With HSE06-D3(BJ)//r2SCAN+rVV10, we obtain for the etch step COF2(g) → COF (on 1 Si) + F (on 1 Si) (COF2 breaking its C-F bond) on Si(111)-(2×2) in the adatom/rest-atom reconstruction, adsorbate-free (cell area 1.54 nm²) (remark: not checked against measurements; a barrierless path may exist; a higher saddle may lie on the way; other bonds change too; the path starts from an adduct; the saddle covers only a later part of the step; the saddle covers only part of the step) an E_a,rev of 3.04 eV.

With r2SCAN with semicore states, we obtain for an O atom (bonded to 3 In and 1 Zn at 2.05 to 2.25 Å) in amorphous InGaZnO_x (In/Ga/Zn molar ratio 4/1/1) (quenched, defect-free, sample ID 6) (remark: such values missed their lab check; a learned potential made the glass) a NQCC C_Q for ¹⁷O of 3.08 MHz.

With HSE06, we obtain for Si on P's site in zinc-blende GaP (F-43m) (charge 0, spin 1/2, about Cs symmetry, nucleus: P with 4 Ga at 2.34 to 2.37 Å, 3.91 Å from the atom with the most spin) (remark: probably depends on the cell's size; sensitive to the k-mesh; the isotropic part lacks core polarization) a smallest-magnitude principal value of the ³¹P hyperfine tensor of -5.84 MHz, a ³¹P principal hyperfine coupling constant (intermediate in magnitude) of -8.02 MHz and a ³¹P HFC A_zz (principal value of largest magnitude) of 30.4 MHz.

With r2SCAN+rVV10, we obtain for ZnEt2 adsorbed on bare RuO2(110) (coverage 0.85 per nm², intact) (remark: the slab's magnetism is unchecked; the slab's magnetism is probably much exaggerated; at best metastable, as a reacted form is lower in r2SCAN+rVV10) a distortion energy of the surface on adsorption of 0.18 eV, an adsorbate deformation energy of 0.57 eV, an adsorbate-surface interaction energy E_int at the adsorbed geometry of -2.46 eV and an E_c^nl contribution to E_ads of -0.65 eV.